DFT results

Compound; Symmetry; System; Method; Result
AlN2Sc; P3m1, #156; Si incorporated on the Al sublattice (SiAl) (site 2 of 3), dopant: Si, 11.1%; DFT (PBEsol); "lattice parameter a 3.290 Å; c-axis length 15.59 Å; average distance from the dopant site to its 4 nearest neighbors 1.807 Å; ΔV_atom/V_atom -0.514 %"
LaCuOSe; P4/nmm; (100) surface, 4.0 Å film; r2SCAN meta-GGA; "mean distance to the closest neighbouring atom 2.341 Å; film thickness measured between the outermost atomic centers 3.004 Å; minimum interatomic distance 2.266 Å"